{"compound": "Zr₄Sb₂AsP", "space_group": "P3̄m1, trigonal", "system": "(112̄0) surface, 7.7 Å thick film", "method": "vdW-DF-C09", "remark": "doubtful: it includes the strain energy of another functional's geometry", "E_surf [J/m^2]": 1.84}
{"compound": "Cu₃SbTe₄", "space_group": "I4̄2m, tetragonal", "system": "(100) surface, 15.1 Å thick film", "method": "HSE", "remark": "doubtful: it includes the strain energy of another functional's geometry", "E_surf [J/m^2]": 0.47}
{"compound": "CoNi₄", "space_group": "I4/m, tetragonal", "system": "(001) surface, 6.9 Å thick film", "method": "r²SCAN", "E_surf [J/m^2]": 2.52}
{"compound": "ordered Mg₀.₅Zn₀.₅S", "space_group": "Pnma, orthorhombic", "system": "(010) surface, 3.7 Å thick film", "method": "HSE", "remark": "doubtful: the cells may differ in a second way, such as a distortion that only some of them made, so their differences needn't come from the stated change", "E_surf [J/m^2]": 0.38}